Calculated properties

1. In<sub>2</sub>ScN<sub>3</sub> (indium scandium nitride) (Cmc2<sub>1</sub>, orthorhombic), neutral V<sub>Sc</sub>, 24-atom supercell, elemental reference states: PET-OMat-S (machine-learned potential) E<sub>f</sub> 9.56 eV
2. TiMoN<sub>2</sub> (titanium molybdenum nitride) (P-6m2, hexagonal), neutral Ti<sub>Mo</sub>, 36-atom supercell: GGA-PBE mean radial displacement of the defect's first coordination shell (positive outward) 0.000 Å, greatest distance moved by any host atom 0.022 Å
3. tungsten, (111) facet, t<sub>film</sub> = 10.9 Å: GGA-PBEsol DOS near E<sub>F</sub> (about ±0.2 eV) 0.471 states/eV per atom
4. Si<sub>3</sub>CGe<sub>2</sub> (P3m1, trigonal), (11-20) facet, t<sub>film</sub> = 3.6 Å: GGA-PBEsol ionisation energy 4.94 eV
5. KNa4Cl5 (C2/m), neutral Cl vacancy (site 1 of 3), 30-atom cell: rSCAN total magnetic moment per cell 1 μ_B, largest single-site spin moment (m<sub>max</sub>) 0.018 μ_B
6. ordered W<sub>0.5</sub>Mo<sub>0.5</sub>Te<sub>2</sub> (Pmn2<sub>1</sub>, orthorhombic), two-dimensional structure, 1L: LDA (remark: doubtful: the result may have an error that comes from the set-up or the analysis) work function 4.71 eV
7. InAlO<sub>3</sub> (indium aluminum oxide) (R3c, rhombohedral): GGA-PBEsol hole effective mass (harmonic mean over directions) 2.707 m0, G<sub>VRH</sub> 101.8 GPa, polycrystalline Young's modulus (Hill) 257.1 GPa, elastic constant C<sub>11</sub> 375.9 GPa, elastic constant C<sub>12</sub> 155.3 GPa, elastic constant C<sub>13</sub> 92.35 GPa
8. SnSTe (P3m1), Bi substituting for Te (site 2 of 2), 1 in 8: LDA DOS near E<sub>F</sub> (about ±0.4 eV) 0.443 states/eV per atom
9. magnesium niobate (P-42<sub>1</sub>m, tetragonal), Ir<sub>Nb</sub> (site 1 of 2), 1 of 8 replaced: GGA-PBEsol substitution energy E<sub>sub</sub> 7.71 eV
10. Fe<sub>2</sub>CoNi intermetallic (P4/mmm, tetragonal), (110) facet, t<sub>film</sub> = 6.1 Å: WC (remark: doubtful: it includes the strain energy of another functional's geometry) specific surface energy 2.51 J m-2
11. PtPdSi<sub>2</sub> (platinum palladium silicide) (Pmc2<sub>1</sub>, orthorhombic): LDA formation energy per atom -0.69 eV atom⁻¹
12. In2AlP2Sb (Imm2), (010) surface, 10.7 Å film: r²SCAN specific surface energy 0.68 J m-2
13. HfW intermetallic (Pm-3m, cubic): r²SCAN DOS near E<sub>F</sub> (about ±0.2 eV) 1.480 states/eV per atom, average Fermi velocity 5.266 10⁵ m/s
14. LaSbTe (P4/nmm), (100) surface, 4.4 Å film: GGA-PBE (remark: doubtful: it includes the strain energy of another functional's geometry) specific surface energy 0.50 J m-2
15. Ge5Si11 (Pm), Sb substituting for Ge (site 3 of 5), 1 in 10: SevenNet-l3i5 (machine-learned potential) substitution energy E<sub>sub</sub> 0.81 eV
16. PbCdTe<sub>2</sub> (lead cadmium telluride) (R3m, rhombohedral), two-dimensional structure, 3L: PBE+D3(BJ) (remark: doubtful) ionisation energy 5.45 eV